| compound | system | method | remark | result |
|---|---|---|---|---|
| aqueous SiF3-OSiF3 + F⁻ reaction (Si–O cleavage, SiO2 cluster model) | 3 further explicit waters, etchant at 1 mol/L, associative path | ωB97M-V/SMD//B3LYP-D4 | this method missed its lab check | electronic energy of the first intermediate relative to the separated reactants (adduct) -123.8 kJ/mol; electronic energy of the second transition state relative to the separated reactants (Si-O forms) -114.8 kJ/mol; electronic energy of the second intermediate relative to the separated reactants (adduct) -149.7 kJ/mol; electronic energy of the third transition state relative to the separated reactants (Si-O breaks and 3 H transfers) -102.4 kJ/mol; electronic energy of the product complex relative to the separated reactants -126.2 kJ/mol |
| the aqueous cleavage of the Ge-O bond of GeF3-OSiH3 (a cluster model of SiGe's oxide) by H3PO4 | 3 further explicit waters, etchant at 1 mol/L, associative path | ωB97M-V/SMD//B3LYP-D4 | this method missed its lab check | electronic energy of the first intermediate relative to the separated reactants (adduct) -104.5 kJ/mol; electronic energy of the second transition state relative to the separated reactants (Ge-O forms) -85.1 kJ/mol; electronic energy of the second intermediate relative to the separated reactants (adduct) -129.9 kJ/mol; electronic energy of the third transition state relative to the separated reactants (H transfer) -111.4 kJ/mol; electronic energy of the third intermediate relative to the separated reactants (adduct) -119.1 kJ/mol; electronic energy of the fourth transition state relative to the separated reactants (H transfer) -105.1 kJ/mol |